Simulation summary

Formula  Space group  System  Functional  Formation energy [eV]
Na4BeAlSi4O12Cl  I-4  neutral Si self-interstitial, 46-atom simulation cell, with respect to the elemental phases  SevenNet-0 (machine-learned potential)  3.9
MgSc3Pd12  P4/mmm  neutral Pd vacancy (site 5 of 5), 32-atom simulation cell, with respect to the elemental phases  DFT-PBEsol  1.6
SnHf2MoS8  C2/m  neutral Sn-on-Hf antisite, 24-atom simulation cell, with respect to the elemental phases  DFT-r2SCAN  4.0
Pt3Pd2Zn4  P-3m1  neutral Zn vacancy (next to 3 Pd, 4 Pt and 1 Zn), 36-atom simulation cell, with respect to the elemental phases  r2SCAN+SOC  1.8